Calculated properties

1. vanadium(IV) telluride, atomically thin sheet: PBEsol net spin moment 0.3 μB/atom
2. ordered Ta₀.₇₅Nb₀.₂₅Co₂ (R3m), ferromagnetic configuration: PBE net spin moment 0.2 μB/atom
3. CoNi3 (R-3m), +3% biaxial strain in the (0001) plane, other dimensions held: LDA net spin moment 0.8 μB/atom [measured: unstrained Co0.25Ni0.75 (alloy, fcc, Fm-3m): saturation moment per atom 0.876 μB (298 K)]
4. Ba1 Ni2 O8 P2 (R-3), under biaxial strain of +1% in the (10-10) plane: r2SCAN net spin moment 0.0 μB/atom
5. lead nickel tungstate (Fm-3m): HSE06 net spin moment 0.2 μB/atom
6. cubic perovskite potassium trifluoronickelate (Pm-3m), under uniaxial strain of +2.4% in the [110] direction: mBJ net spin moment 0.0 μB/atom
7. manganese ditelluride (Pa-3): LDA net spin moment 0.8 μB/atom
8. Mn1 Nb1 O2 S2 (Pm), 8 GPa: PW91 net spin moment 0.6 μB/atom
9. Cu2NBr (P3m1), on the lattice of Ni2NBr: PBE net spin moment 0.2 μB/atom
10. Co1 Fe4 Ni1 (Pm), +6.75% [100]/[010] shear strain: rSCAN net spin moment 2.2 μB/atom
11. nickelous oxide, atomically thin sheet: PBEsol net spin moment 0.5 μB/atom
12. Eu1 Os4 Sb12 (Im-3): PBE net spin moment 0.4 μB/atom [measured: saturation moment per atom 0.353 μB (filled skutterudite, single crystal, printed per Eu)]
13. Cu1 Mn1 O2 (P-1), 10 GPa: LDA net spin moment 0.0 μB/atom
14. fcc nickel: r2SCAN net spin moment 0.7 μB/atom [measured: saturation moment per atom 0.6 μB (bulk)]
15. Co3Pd (Imm2), -3.6% biaxial strain in the (010) plane, other dimensions held: PBEsol net spin moment 1.3 μB/atom
16. Cs1 F7 Na2 Ni2 (I4/mmm): PBE+U net spin moment 0.0 μB/atom
17. CdCePd (P-62m): PBEsol (remark: doubtful) net spin moment 0.2 μB/atom
18. Co2NiFe (I4/mmm): AM05 net spin moment 1.6 μB/atom
19. CdCl2-type NiCl2 (R-3m), at 4.5 GPa: r2SCAN net spin moment 0.7 μB/atom
20. Fe1 Ni8 Pt7 (Fmmm): LDA net spin moment 0.6 μB/atom
21. Cd1 Ni4 O7 (C2/c): r2SCAN net spin moment 0.0 μB/atom
22. Y2Fe12P7 (P-3): PBE net spin moment 0.3 μB/atom
23. F7 Ga1 Ni1 Tl2 (Imma): r2SCAN net spin moment 0.0 μB/atom
24. Cr1 Mn1 O3 (R-3): RPBE net spin moment 0.2 μB/atom